Relaxed structures from a DFT study of an O vacancy near the interface of orthorhombic Hf0.5Zr0.5O2(100) on amorphous Al2O3

They can include metastable forms and reference structures, such as a clean host or a free molecule. Learned potentials proposed many of the starting structures, and made any amorphous part.

A reaction's end (Al54H2Hf25O180Zr25), relaxed in r2SCAN:
286
Lattice="11.3069 0 0 0.0483 11.343 0 0 0 24.4208" pbc="T T T"
O 7.111 3.958 0.035
O 6.199 1.59 0.08
O 3.617 8.181 0.109
O 7.511 8.702 0.118
O 4.488 10.77 0.092
O 1.386 3.41 0.156
O 4.692 4.479 0.217
O 8.618 6.123 0.154
O 10.078 10.084 0.377
O 8.987 2.175 0.493
O 11.127 6.454 0.509
O 1.816 10.986 0.519
Zr 6.424 11.093 0.942
Zr 1.909 1.652 1.134
Zr 8.864 4.253 1.143
Zr 4.139 6.385 1.051
Zr 11.099 8.324 1.229
Hf 1.072 5.068 1.411
Hf 9.874 0.616 1.545
Hf 5.54 3.036 1.453
Hf 7.546 7.215 1.505
Hf 3.252 9.73 1.462
O 3.788 1.814 1.793
O 8.17 10.944 1.963
O 10.651 4.033 2.064
O 1.551 8.588 2.059
O 5.928 6.164 2.227
O 9.441 7.918 2.415
O 0.415 1.131 2.492
O 2.794 5.633 2.52
O 5.092 10.206 2.469
O 7.309 3.404 2.556
O 6.066 1.21 2.694
O 3.868 7.992 2.732
O 1.632 3.389 2.769
O 8.368 5.668 2.791
O 10.58 10.263 2.854
O 0.372 6.397 3.098
O 7.096 8.533 3.113
O 2.646 10.927 3.124
O 9.392 1.753 3.216
O 4.874 3.93 3.21
Zr 4.353 0.634 3.724
Zr 8.81 9.654 3.714
Zr 11.148 2.886 3.779
Zr 2.116 7.422 3.789
Zr 6.59 5.122 3.864
Hf 7.556 1.835 4.074
Hf 3.069 4.077 4.107
Hf 9.879 6.366 4.074
Hf 5.328 8.647 4.094
Hf 0.806 10.889 4.1
O 3.163 2.01 4.613
O 0.941 8.85 4.642
O 7.713 11.108 4.624
O 9.994 4.331 4.655
O 5.444 6.605 4.703
O 0.145 1.269 5.132
O 2.408 5.814 5.125
O 9.214 8.091 5.094
O 4.689 10.383 5.128
O 6.936 3.524 5.193
O 5.798 1.299 5.362
O 1.302 3.544 5.391
O 8.085 5.831 5.386
O 3.557 8.115 5.386
O 10.364 10.361 5.431
O 8.834 2.008 5.831
O 4.346 4.278 5.833
O 11.118 6.554 5.814
O 6.62 8.841 5.817
O 2.088 11.063 5.841
Zr 1.947 1.778 6.407
Zr 8.743 4.077 6.415
Zr 4.226 6.351 6.41
Zr 11.015 8.622 6.408
Zr 6.503 10.9 6.395
Hf 9.975 0.602 6.729
Hf 0.951 5.128 6.721
Hf 7.766 7.42 6.725
Hf 5.499 2.868 6.751
Hf 3.264 9.685 6.753
O 3.796 1.704 7.277
O 10.565 3.969 7.301
O 6.076 6.257 7.282
O 1.552 8.551 7.288
O 8.32 10.786 7.305
O 0.453 1.082 7.744
O 2.726 5.631 7.707
O 7.271 3.401 7.796
O 9.529 7.94 7.771
O 5.062 10.182 7.816
O 6.162 1.143 8.027
O 1.568 3.359 8.014
O 8.459 5.665 7.991
O 3.928 7.918 8.022
O 10.663 10.182 8.034
O 9.383 1.724 8.493
O 4.899 3.982 8.48
O 0.384 6.267 8.461
O 7.174 8.483 8.49
O 2.698 10.765 8.504
Zr 6.647 5.15 9.017
Zr 2.146 7.368 9.028
Zr 4.406 0.575 9.06
Zr 11.085 2.834 9.065
Zr 8.854 9.716 9.082
Hf 3.064 3.985 9.306
Hf 0.838 10.815 9.299
Hf 9.895 6.38 9.353
Hf 5.385 8.567 9.441
Hf 7.583 1.852 9.457
O 3.104 1.902 9.839
O 0.952 8.795 9.916
O 10.034 4.354 9.989
O 5.422 6.501 9.95
O 7.698 11.161 9.981
O 2.455 5.725 10.241
O 0.185 1.163 10.325
O 6.967 3.598 10.409
O 9.328 8.115 10.427
O 4.754 10.327 10.53
O 8.063 5.914 10.556
O 10.314 10.419 10.632
O 5.723 1.382 10.713
O 1.256 3.467 10.689
O 3.571 8.031 10.679
O 4.083 4.06 11.114
O 6.763 8.865 11.057
O 8.907 2.015 11.164
O 11.122 6.585 11.194
O 2.121 10.89 11.201
Zr 1.923 1.55 11.519
Zr 4.147 6.118 11.645
Zr 11.101 8.752 11.648
Zr 8.62 4.178 11.676
Zr 6.505 10.913 11.728
Hf 0.798 5.023 11.895
Hf 7.955 7.47 11.952
Hf 3.406 9.508 12.101
Hf 10.046 0.616 12.163
Hf 5.354 2.945 12.247
H 5.955 7.03 12.338
H 5.614 4.987 12.378
O 10.44 4.112 12.698
O 2.36 5.888 12.727
O 8.459 10.687 12.703
O 3.443 1.979 12.751
O 1.549 8.507 12.788
O 0.422 1.64 12.921
O 7.236 3.307 12.992
O 8.261 5.75 13.088
O 9.691 8.089 13.128
O 11.15 10.341 13.108
O 6.094 0.93 13.221
O 5.212 9.764 13.214
O 3.891 7.608 13.396
O 7.394 8.273 13.812
O 1.379 3.862 13.926
Al 5.638 7.883 13.9
O 2.887 10.428 13.897
O 9.499 1.904 13.971
Al 11.002 2.952 13.971
Al 2.141 7.14 14.036
Al 8.682 9.533 14.082
Al 2.896 2.861 14.19
O 4.42 3.762 14.178
Al 1.221 9.91 14.199
Al 8.004 2.692 14.404
O 0.319 6.371 14.469
O 5.93 6.121 14.707
Al 10.193 7.362 14.744
Al 6.396 0.36 14.846
Al 7.683 5.743 14.752
Al 4.214 9.985 15.028
Al 4.486 5.196 15.168
O 2.769 5.823 15.345
O 1.626 8.415 15.28
O 7.767 10.556 15.265
O 8.12 4.146 15.427
Al 0.973 4.962 15.405
O 10.042 9.06 15.395
O 7.019 1.821 15.517
O 2.33 2.069 15.549
O 5.257 8.543 15.51
O 10.822 3.863 15.612
O 0.777 10.965 15.637
O 8.92 6.619 15.727
O 5.017 0.009 15.823
Al 1.65 0.884 16.526
O 3.23 9.97 16.541
Al 11.008 9.972 16.592
Al 9.388 3.985 16.681
O 4.467 4.913 16.926
Al 2.22 8.651 16.947
Al 6.111 8.157 17.014
Al 8.197 10.312 16.963
Al 7.324 1.995 17.213
O 1.183 5.244 17.221
O 9.075 2.33 17.308
O 7.851 8.635 17.331
O 6.653 6.458 17.395
O 9.802 10.901 17.442
Al 2.94 5.676 17.461
Al 4.34 11.027 17.51
Al 8.561 6.893 17.665
O 7.285 0.299 17.759
O 0.455 1.372 17.76
O 3.11 7.398 17.764
O 0.723 9.18 17.807
O 2.792 0.661 17.875
O 6.432 3.22 17.932
Al 5.942 4.866 17.906
O 5.346 9.44 17.93
O 8.984 5.09 17.993
Al 10.097 1.187 18.24
O 10.336 7.164 18.246
Al 0.227 5.867 18.59
O 5.055 0.298 19.03
Al 1.633 1.104 19.183
O 3.119 5.359 19.286
Al 0.045 8.35 19.303
Al 6.893 0.116 19.474
O 1.224 7.016 19.481
Al 5 9.248 19.618
O 1.668 2.864 19.738
O 5.853 4.963 19.669
O 7.979 6.825 19.712
O 10.195 2.132 19.785
O 10.853 4.755 19.773
Al 3.065 7.257 19.755
O 3.22 9.221 19.839
O 4.997 7.503 19.86
O 8.784 0.191 19.995
Al 9.039 5.152 19.954
O 0.522 11.195 19.98
O 9.826 8.915 20.132
Al 3.05 3.897 20.233
O 4.443 2.844 20.314
O 8.115 3.715 20.31
Al 6.306 6.478 20.344
O 6.811 1.638 20.369
Al 0.08 3.223 20.416
Al 6.268 3.389 20.448
O 6.431 10.022 20.361
O 2.745 0.566 20.527
Al 4.426 1.093 20.458
Al 8.598 1.993 20.637
Al 10.244 10.602 20.662
Al 2.05 10.254 20.751
O 0.822 8.948 20.973
Al 8.904 7.71 21.143
O 9.312 6.002 21.565
O 3.04 7.18 21.798
O 2.514 4.304 21.928
O 4.998 0.306 21.97
O 7.742 8.714 22.046
O 0.212 2.768 22.121
O 6.414 6.266 22.078
Al 6.321 10.307 22.111
O 6.214 3.529 22.267
O 8.731 2.07 22.405
O 0.465 6.355 22.435
Al 0.274 8.114 22.409
O 2.78 10.105 22.42
O 10.288 10.58 22.411
Al 2.127 5.909 22.639
O 5.294 8.902 22.554
Al 3.59 8.56 22.803
Al 1.792 2.987 22.91
O 9.869 7.996 22.899
Al 3.639 0.144 23.116
Al 6.586 7.788 23.117
Al 10.055 6.005 23.292
O 2.734 1.61 23.387
Al 7.267 2.495 23.371
Al 10.181 2.47 23.423
Al 6.046 4.983 23.399
Al 8.847 9.591 23.408
O 7.438 10.883 23.38
O 10.031 4.228 23.77
O 0.817 8.941 23.829
Al 0.251 10.683 23.819
O 11.15 1.101 24.229
O 5.918 6.686 24.334
O 2.415 5.839 24.368

A reaction's end (Al54H2Hf25O180Zr25), relaxed in r2SCAN under constraints:
286
Lattice="11.3069 0 0 0.0483 11.343 0 0 0 24.4208" pbc="T T T"
O 7.115 3.962 0.04
O 6.204 1.589 0.088
O 3.621 8.182 0.104
O 7.502 8.706 0.115
O 4.497 10.766 0.093
O 1.388 3.414 0.159
O 4.694 4.477 0.224
O 8.621 6.126 0.152
O 10.077 10.082 0.369
O 8.989 2.173 0.488
O 11.13 6.457 0.511
O 1.829 10.987 0.514
Zr 6.433 11.092 0.95
Zr 1.919 1.657 1.135
Zr 8.871 4.254 1.146
Zr 4.149 6.388 1.054
Zr 11.108 8.329 1.233
Hf 1.079 5.073 1.415
Hf 9.884 0.615 1.542
Hf 5.55 3.038 1.459
Hf 7.558 7.219 1.506
Hf 3.266 9.727 1.465
O 3.795 1.812 1.801
O 1.571 8.576 2.049
O 8.182 10.945 1.965
O 10.663 4.025 2.058
O 5.948 6.16 2.221
O 9.455 7.92 2.417
O 0.427 1.131 2.49
O 2.807 5.631 2.52
O 5.107 10.204 2.471
O 7.325 3.4 2.554
O 6.075 1.209 2.698
O 3.892 7.988 2.724
O 1.646 3.386 2.773
O 8.387 5.668 2.79
O 10.605 10.26 2.835
O 0.387 6.392 3.097
O 7.12 8.533 3.12
O 2.663 10.923 3.127
O 9.405 1.748 3.214
O 4.89 3.93 3.213
Zr 4.37 0.628 3.729
Zr 8.832 9.667 3.72
Zr 11.16 2.887 3.777
Zr 2.137 7.415 3.784
Zr 6.617 5.115 3.865
Hf 7.571 1.829 4.079
Hf 3.087 4.07 4.113
Hf 9.895 6.367 4.08
Hf 5.357 8.637 4.097
Hf 0.822 10.892 4.096
O 3.182 2.002 4.636
O 10.005 4.327 4.646
O 0.959 8.856 4.62
O 7.714 11.108 4.627
O 5.475 6.594 4.7
O 0.168 1.271 5.135
O 2.43 5.806 5.122
O 9.235 8.096 5.098
O 4.713 10.374 5.129
O 6.947 3.518 5.187
O 5.791 1.296 5.371
O 1.312 3.546 5.393
O 8.112 5.832 5.394
O 3.588 8.09 5.355
O 10.366 10.372 5.392
O 8.855 2.009 5.822
O 4.352 4.253 5.841
O 11.135 6.548 5.808
O 6.635 8.834 5.838
O 2.101 11.059 5.861
Zr 1.95 1.789 6.408
Zr 8.773 4.069 6.416
Zr 4.254 6.33 6.409
Zr 11.037 8.639 6.387
Zr 6.509 10.911 6.43
Hf 10.005 0.605 6.723
Hf 0.984 5.138 6.722
Hf 7.791 7.425 6.733
Hf 3.307 9.649 6.715
Hf 5.523 2.846 6.771
O 1.59 8.456 7.2
O 10.611 3.953 7.296
O 6.116 6.263 7.272
O 8.356 10.789 7.298
O 3.754 1.696 7.381
O 2.748 5.652 7.71
O 0.465 1.118 7.752
O 7.281 3.405 7.754
O 9.569 7.944 7.77
O 5.088 10.167 7.825
O 6.143 1.136 8.014
O 1.67 3.377 8.038
O 8.496 5.656 8
O 3.988 7.895 7.982
O 10.758 10.21 7.976
O 9.407 1.715 8.486
O 4.923 4.049 8.454
O 0.394 6.253 8.456
O 7.221 8.47 8.544
O 2.723 10.516 8.511
Zr 2.137 7.431 8.947
Zr 11.159 2.815 9.048
Zr 6.661 5.165 9.002
Zr 8.992 9.712 9.028
Zr 4.185 0.523 9.081
Hf 7.585 1.778 9.406
Hf 3.144 4.02 9.354
Hf 9.931 6.351 9.355
Hf 5.411 8.571 9.417
Hf 0.92 10.914 9.38
O 0.925 8.777 9.883
O 10.102 4.343 10.007
O 5.413 6.537 9.956
O 7.753 11.025 9.977
O 2.408 5.742 10.232
O 3.671 2.178 10.254
O 7.004 3.567 10.291
O 9.364 8.125 10.432
O 0.015 1.223 10.454
O 8.078 5.89 10.567
O 3.464 8.103 10.583
O 4.79 10.292 10.609
O 10.371 10.406 10.618
O 5.909 1.237 10.709
O 1.359 3.458 10.653
O 8.815 1.987 11.178
O 4.334 4.33 11.242
O 11.104 6.589 11.226
O 6.633 8.636 11.25
O 2.077 10.784 11.296
Zr 1.935 1.545 11.379
Zr 3.942 6.286 11.545
Zr 8.587 4.083 11.643
Zr 11.181 8.771 11.637
Zr 6.607 10.834 11.728
Hf 0.774 4.997 11.866
H 6.018 5.73 11.926
Hf 8.13 7.447 11.937
Hf 5.208 2.64 12.041
Hf 10.089 0.644 12.137
Hf 3.456 9.534 12.132
O 10.426 4.122 12.65
H 5.93 5.776 12.675
O 2.26 6.007 12.741
O 8.482 10.611 12.686
O 3.426 1.899 12.813
O 6.987 3.403 12.895
O 1.596 8.496 12.858
O 0.401 1.636 12.951
O 8.281 5.733 13.08
O 4.2 7.636 13.104
O 11.155 10.338 13.118
O 6.136 0.92 13.174
O 9.752 8.091 13.163
O 5.295 9.862 13.44
O 7.425 8.198 13.798
O 9.365 2.009 13.855
Al 10.938 2.955 13.931
O 1.332 3.91 13.886
O 2.909 10.414 13.934
Al 5.686 8.044 14.013
O 4.326 3.864 14.109
Al 1.914 7.122 14.121
Al 8.705 9.52 14.088
Al 2.855 2.897 14.161
Al 1.225 9.957 14.209
Al 7.813 2.72 14.286
O 5.91 6.163 14.621
O 0.258 6.362 14.568
Al 7.664 5.761 14.734
Al 6.345 0.291 14.799
Al 10.158 7.377 14.805
Al 4.44 5.247 15.127
Al 4.194 10.023 15.106
O 2.739 5.914 15.328
O 1.57 8.457 15.323
O 7.729 10.505 15.252
O 8.033 4.137 15.378
Al 0.926 4.899 15.427
O 10.013 9.073 15.434
O 6.977 1.774 15.459
O 2.253 2.21 15.581
O 10.762 3.836 15.591
O 5.169 8.512 15.605
O 0.772 11.013 15.645
O 8.877 6.616 15.742
O 5 0.039 15.872
Al 1.607 0.975 16.53
Al 9.308 3.956 16.642
O 3.201 9.995 16.596
Al 11.004 10.009 16.6
O 4.439 4.95 16.889
Al 2.193 8.675 16.987
Al 8.172 10.295 16.957
Al 6.064 8.15 17.099
Al 7.274 1.967 17.154
O 1.175 5.219 17.218
O 9.019 2.314 17.298
O 6.618 6.446 17.393
O 7.811 8.625 17.355
O 9.77 10.909 17.433
Al 2.922 5.693 17.462
Al 4.308 11.069 17.547
O 7.249 0.283 17.742
Al 8.528 6.878 17.672
O 0.404 1.384 17.779
O 3.088 7.411 17.779
O 0.693 9.203 17.829
O 2.763 0.725 17.866
O 6.387 3.203 17.867
Al 5.907 4.846 17.883
O 8.954 5.072 17.969
O 5.32 9.47 17.971
O 10.314 7.156 18.234
Al 10.039 1.188 18.259
Al 0.205 5.86 18.577
O 5.032 0.339 19.046
Al 1.601 1.117 19.189
O 3.11 5.365 19.283
Al 11.325 8.344 19.303
Al 6.867 0.134 19.462
O 1.201 7.011 19.47
O 1.65 2.877 19.741
O 5.836 4.947 19.65
O 7.965 6.814 19.701
Al 4.985 9.253 19.655
O 10.174 2.157 19.79
O 10.831 4.763 19.768
Al 3.044 7.26 19.762
O 4.991 7.502 19.849
Al 9.021 5.149 19.945
O 3.204 9.222 19.856
O 8.784 0.212 19.953
O 0.503 11.202 19.99
O 9.802 8.916 20.126
Al 3.034 3.905 20.236
O 4.425 2.855 20.337
O 8.088 3.725 20.31
Al 6.29 6.461 20.333
O 6.801 1.645 20.376
Al 0.065 3.236 20.42
O 6.419 10.047 20.37
O 2.721 0.57 20.524
Al 4.397 1.106 20.48
Al 6.248 3.391 20.471
Al 8.582 2.008 20.636
Al 10.224 10.606 20.654
Al 2.026 10.259 20.756
O 0.803 8.944 20.966
Al 8.891 7.707 21.143
O 9.3 6.001 21.56
O 3.026 7.183 21.793
O 2.504 4.311 21.93
O 4.976 0.313 21.981
O 7.729 8.71 22.042
O 0.208 2.773 22.122
O 6.397 6.261 22.068
Al 6.303 10.324 22.119
O 6.208 3.527 22.281
O 8.727 2.073 22.402
O 0.457 6.354 22.434
Al 0.263 8.113 22.406
O 2.764 10.11 22.422
O 10.271 10.582 22.404
O 5.279 8.905 22.535
Al 2.12 5.913 22.645
Al 3.576 8.563 22.801
Al 1.786 2.993 22.913
O 9.859 7.995 22.891
Al 3.623 0.142 23.134
Al 6.572 7.79 23.108
Al 10.049 6.005 23.29
O 2.732 1.617 23.389
Al 7.272 2.496 23.383
Al 10.179 2.47 23.421
Al 6.043 4.984 23.406
Al 8.839 9.591 23.405
O 7.434 10.886 23.377
O 10.029 4.229 23.766
O 0.813 8.942 23.821
Al 0.248 10.683 23.811
O 11.153 1.099 24.222
O 5.917 6.685 24.327
O 2.419 5.845 24.37

A reaction's end (Al54H2Hf25O180Zr25), relaxed in r2SCAN:
286
Lattice="11.3069 0 0 0.0483 11.343 0 0 0 24.4208" pbc="T T T"
O 7.12 3.962 0.013
O 6.202 1.596 0.073
O 3.626 8.185 0.104
O 7.513 8.703 0.11
O 4.502 10.768 0.088
O 1.393 3.414 0.161
O 4.698 4.48 0.213
O 8.624 6.128 0.152
O 10.082 10.083 0.37
O 9.009 2.181 0.498
O 11.133 6.463 0.505
O 1.831 10.989 0.513
Zr 6.433 11.102 0.945
Zr 1.919 1.655 1.137
Zr 8.868 4.253 1.141
Zr 4.15 6.389 1.051
Zr 11.108 8.331 1.239
Hf 1.078 5.077 1.412
Hf 9.886 0.617 1.542
Hf 5.548 3.042 1.451
Hf 7.56 7.222 1.506
Hf 3.266 9.732 1.463
O 3.796 1.817 1.798
O 8.181 10.95 1.961
O 10.66 4.041 2.058
O 1.568 8.589 2.055
O 5.944 6.165 2.216
O 9.45 7.923 2.416
O 0.425 1.133 2.489
O 7.32 3.406 2.537
O 2.803 5.638 2.517
O 5.105 10.211 2.466
O 6.074 1.214 2.689
O 3.887 7.994 2.726
O 1.643 3.391 2.774
O 8.381 5.672 2.795
O 10.599 10.261 2.842
O 0.381 6.407 3.095
O 7.114 8.539 3.113
O 2.659 10.934 3.123
O 9.404 1.755 3.21
O 4.884 3.938 3.205
Zr 4.367 0.633 3.724
Zr 8.825 9.665 3.722
Zr 11.154 2.894 3.776
Zr 2.133 7.423 3.788
Zr 6.61 5.121 3.864
Hf 7.57 1.832 4.069
Hf 3.082 4.082 4.109
Hf 9.891 6.367 4.085
Hf 5.352 8.643 4.095
Hf 0.819 10.894 4.097
O 3.184 2.013 4.637
O 10.005 4.332 4.647
O 0.964 8.863 4.635
O 7.71 11.113 4.623
O 5.473 6.601 4.7
O 0.162 1.275 5.129
O 2.424 5.815 5.12
O 9.227 8.096 5.099
O 4.703 10.379 5.122
O 6.941 3.517 5.164
O 5.786 1.3 5.367
O 1.307 3.556 5.393
O 8.113 5.824 5.409
O 3.586 8.097 5.366
O 10.364 10.37 5.4
O 8.854 2.015 5.811
O 4.349 4.273 5.837
O 11.132 6.557 5.813
O 6.633 8.839 5.827
O 2.099 11.072 5.857
Zr 1.946 1.798 6.397
Zr 8.764 4.064 6.426
Zr 4.254 6.343 6.419
Zr 11.027 8.64 6.403
Zr 6.497 10.909 6.422
Hf 9.992 0.604 6.72
Hf 0.978 5.152 6.724
Hf 7.777 7.422 6.739
Hf 3.283 9.656 6.724
Hf 5.508 2.858 6.752
O 1.574 8.463 7.23
O 10.609 3.972 7.299
O 6.107 6.263 7.277
O 8.338 10.815 7.302
O 3.736 1.736 7.389
O 0.458 1.119 7.742
O 7.258 3.401 7.712
O 2.742 5.663 7.707
O 9.563 7.931 7.777
O 5.06 10.186 7.814
O 6.104 1.141 8.005
O 1.678 3.396 8.028
O 3.961 7.911 8.005
O 10.728 10.212 7.995
O 8.466 5.657 8.051
O 9.407 1.745 8.464
O 4.923 4.062 8.469
O 0.394 6.247 8.486
O 7.203 8.505 8.495
O 2.702 10.556 8.511
Zr 11.179 2.804 9.027
Zr 6.641 5.17 9.05
Zr 2.134 7.42 8.99
Zr 8.952 9.696 9.044
Zr 4.164 0.562 9.094
Hf 7.57 1.755 9.34
Hf 3.138 4.041 9.341
Hf 9.913 6.339 9.388
Hf 5.399 8.625 9.399
Hf 0.897 10.919 9.384
O 5.475 6.603 9.948
O 0.941 8.793 9.914
O 10.101 4.308 10.012
O 7.746 11.061 9.95
O 7.097 3.539 10.223
O 2.531 5.75 10.244
O 3.667 2.235 10.307
O 9.3 8.084 10.439
O 11.287 1.222 10.457
O 1.348 3.493 10.648
O 3.525 8.1 10.649
O 4.743 10.346 10.576
O 10.342 10.386 10.627
O 5.905 1.282 10.721
O 8.098 5.826 10.689
O 6.715 8.815 11.114
O 8.811 1.934 11.159
O 11.16 6.594 11.186
O 4.535 4.404 11.315
O 2.051 10.845 11.29
Zr 1.895 1.579 11.383
Zr 8.665 3.919 11.585
Zr 4.064 6.321 11.631
Zr 11.111 8.731 11.639
Zr 6.576 10.87 11.712
Hf 0.796 5.018 11.886
Hf 7.923 7.455 11.942
Hf 10.08 0.593 12.147
Hf 5.152 2.63 12.096
Hf 3.397 9.566 12.124
H 5.962 6.895 12.38
O 10.41 4.215 12.68
O 2.323 5.936 12.726
O 8.454 10.622 12.704
O 3.368 1.876 12.828
O 1.53 8.512 12.821
O 6.961 3.441 12.896
O 0.345 1.652 12.955
H 7.204 5.129 13.069
O 9.664 7.996 13.136
O 11.107 10.316 13.13
O 6.095 0.915 13.21
O 7.998 5.686 13.263
O 5.228 9.773 13.28
O 3.877 7.655 13.366
O 9.309 2.122 13.827
Al 10.915 2.998 13.932
O 1.321 3.891 13.886
Al 5.609 7.909 13.921
O 7.379 8.214 13.857
O 2.881 10.432 13.933
O 4.321 3.771 14.149
Al 2.084 7.153 14.059
Al 8.67 9.499 14.091
Al 2.815 2.859 14.186
Al 1.206 9.927 14.201
Al 7.781 2.818 14.331
O 0.312 6.375 14.498
O 5.809 6.12 14.682
Al 6.382 0.337 14.834
Al 10.209 7.372 14.771
Al 7.544 5.87 15.063
Al 4.208 9.989 15.051
Al 4.399 5.162 15.157
O 1.595 8.434 15.302
O 7.751 10.535 15.266
Al 0.943 4.941 15.412
O 2.723 5.84 15.354
O 10.033 9.066 15.397
O 6.973 1.827 15.488
O 7.98 4.184 15.495
O 5.234 8.531 15.539
O 2.225 2.2 15.615
O 10.756 3.877 15.588
O 0.767 10.992 15.64
O 5.006 0.018 15.834
O 8.968 6.636 15.788
Al 1.599 0.939 16.535
O 3.229 9.963 16.565
Al 11.007 9.985 16.593
Al 9.34 3.966 16.675
O 4.442 4.906 16.923
Al 6.096 8.158 17.029
Al 2.209 8.655 16.962
Al 8.184 10.298 16.964
Al 7.303 1.982 17.181
O 1.164 5.224 17.231
O 6.702 6.397 17.225
O 9.047 2.315 17.315
O 7.835 8.62 17.356
O 9.783 10.89 17.437
Al 2.919 5.672 17.466
Al 4.319 11.043 17.513
O 7.263 0.291 17.739
Al 8.596 6.901 17.708
O 0.409 1.362 17.79
O 3.104 7.394 17.766
O 0.713 9.19 17.817
O 2.767 0.683 17.86
O 6.405 3.184 17.944
Al 5.934 4.833 17.869
O 5.35 9.452 17.938
O 8.994 5.082 18.002
Al 10.049 1.167 18.282
O 10.346 7.165 18.273
Al 0.23 5.862 18.604
O 5.04 0.309 19.031
Al 1.616 1.106 19.184
O 3.117 5.361 19.29
Al 0.051 8.355 19.314
Al 6.878 0.13 19.457
O 1.23 7.019 19.483
O 5.864 4.976 19.626
Al 5.004 9.258 19.624
O 1.664 2.866 19.738
O 7.971 6.83 19.676
O 10.189 2.159 19.801
O 10.857 4.764 19.796
Al 3.068 7.257 19.753
O 5.014 7.504 19.822
O 3.225 9.22 19.847
O 8.808 0.216 19.936
Al 9.044 5.145 19.953
O 0.519 11.196 19.992
O 9.822 8.925 20.127
Al 3.044 3.897 20.234
O 4.441 2.851 20.303
O 8.101 3.724 20.307
Al 6.308 6.476 20.338
O 6.813 1.637 20.372
Al 0.085 3.23 20.429
Al 6.26 3.392 20.423
O 6.438 10.04 20.359
O 2.739 0.567 20.519
Al 4.415 1.1 20.462
Al 8.594 2.01 20.639
Al 10.242 10.609 20.659
Al 2.05 10.256 20.755
O 0.823 8.947 20.974
Al 8.907 7.72 21.139
O 9.299 6.012 21.553
O 3.048 7.179 21.791
O 2.514 4.306 21.928
O 4.992 0.312 21.969
O 7.739 8.715 22.037
O 0.218 2.768 22.129
O 6.414 6.269 22.065
Al 6.317 10.318 22.11
O 6.199 3.539 22.247
O 8.725 2.075 22.405
O 0.466 6.356 22.429
Al 0.276 8.114 22.412
O 2.781 10.108 22.419
O 10.276 10.586 22.406
O 5.293 8.903 22.534
Al 2.13 5.912 22.637
Al 3.591 8.562 22.8
Al 1.795 2.992 22.918
O 9.868 7.998 22.886
Al 3.638 0.145 23.124
Al 6.587 7.792 23.111
Al 7.248 2.505 23.348
Al 10.054 6.01 23.29
O 2.743 1.617 23.387
Al 10.181 2.472 23.426
Al 6.044 4.988 23.393
Al 8.847 9.594 23.407
O 7.44 10.886 23.374
O 10.033 4.234 23.76
O 0.82 8.945 23.826
Al 0.254 10.684 23.815
O 11.158 1.098 24.222
O 5.917 6.687 24.32
O 2.422 5.845 24.365
